Task: estimate the r2SCAN meta-GGA result for the (11-20) SnPb2SeTe2 surface (P3m1) (film 11.1 angstroms in thickness).
Answer: E_vac − E_VBM 4.70 eV

Task: estimate the HSE06 hybrid DFT result for the (100) surface of weissbergite (TlSbS2) (P-1) (8.6 Å film).
Answer: E_vac − E_VBM 5.41 eV

Task: estimate the r2SCAN meta-GGA result for the (100) NaFrH2 surface (P4/nmm) (film 9.0 angstroms in thickness).
Answer: E_vac − E_VBM 3.78 eV

Task: estimate the HSE12s result for a two-dimensional structure of Pt2SnSe6.
Answer: E_vac − E_VBM 6.36 eV

Q: What does optB88-vdW give for the (010) AlYN2 surface (Pna21) (film 14.0 angstroms in thickness)?
A: The E_vac − E_VBM is 4.17 eV.

Q: What does r2SCAN meta-GGA give for the (100) AuKTe2 surface (P4/mbm) (film 8.0 angstroms in thickness)?
A: The E_vac − E_VBM is 5.50 eV.

Q: What does r2SCAN+rVV10 give for the (010) Hg2SnCs2Te4 surface (C2/m) (film 9.4 angstroms in thickness)?
A: The E_vac − E_VBM is 3.92 eV.

Q: What does r2SCAN meta-GGA give for the (010) RbCsHOCl surface (Cm) (film 6.5 angstroms in thickness)?
A: The E_vac − E_VBM is 4.59 eV.

Task: estimate the TPSS result for the (010) surface of IrSbP (P21/c) (6.2 Å film).
Answer: E_vac − E_VBM 4.98 eV

Q: What does GGA-PBEsol give for the (11-20) surface of LaSeF (P63/mmc) (4.2 Å film)?
A: The E_vac − E_VBM is 5.89 eV.

Task: estimate the GGA-PBEsol result for the (10-10) surface plane of zinc telluride (ZnTe) (P63mc) (film 11.1 angstroms in thickness).
Answer: E_vac − E_VBM 5.11 eV
In the lab, ZnTe (cubic) shows an ionisation energy of 5.76 eV (298 K, photoelectric threshold).

Task: estimate the r2SCAN meta-GGA result for the (110) surface of Pb4Se3Te (P4/mmm) (9.3 Å film).
Answer: E_vac − E_VBM 4.55 eV